| Crystal | Space group | System | Method | Frequency of the lowest Γ-point optical mode (negative values denote imaginary frequencies) [cm⁻¹] |
|---|---|---|---|---|
| Sn<sub>2</sub>SeTe | P4/mmm | on the lattice of Ge2SeTe | PET-OMat-S (machine-learned potential) | 36.08 |
| CoPdO<sub>3</sub> | R3c | - | PET-OMAD-S (machine-learned potential) | 186.5 |
| RhTi<sub>4</sub>Al<sub>5</sub> | P4/mmm | - | HSE06 | 80.73 |
| Ta3Cr4 | I4/mmm | - | MACE-MPA-0 (machine-learned potential) | 59.81 |
| La<sub>2</sub>S<sub>2</sub>Se | R-3m | - | PET-OMat-S+D3(BJ) (machine-learned potential) | 75.19 |
| CaGe<sub>2</sub>S<sub>3</sub> | I4/mmm | - | PET-OMAD-S (machine-learned potential) | -115.8 |
| Fe4Ir | I4/m | - | PET-OMat-S (machine-learned potential) | 148.0 |
| LaPd<sub>2</sub>Sb | Fm-3m | - | MACE-MPA-0 (machine-learned potential) | 30.50 |
| PtIn<sub>7</sub> | Fm-3m | - | MACE-MPA-0 (machine-learned potential) | -46.74 |
| MgYRh2Ge2 | P-3m1 | - | MACE-MPA-0 (machine-learned potential) | 106.8 |
| Zr<sub>6</sub>RuSi<sub>2</sub> | P-62m | - | HSE06 | 92.32 |
| MgLaAgGa<sub>2</sub> | I-4m2 | - | PET-MAD-S 1.6 (machine-learned potential) | 70.35 |
| InB<sub>3</sub>N<sub>4</sub> | Amm2 | - | PET-OMat-S (machine-learned potential) | 68.23 |
| PtCo3 | Pm-3m | - | PET-OMat-S (machine-learned potential) | 109.9 |
| TiNb4 | I4/m | - | PET-MAD-S 1.6 (machine-learned potential) | 123.1 |
| In<sub>3</sub>GaTeSe<sub>3</sub> | R3m | - | PET-OMat-S+D3(BJ) (machine-learned potential) | 19.55 |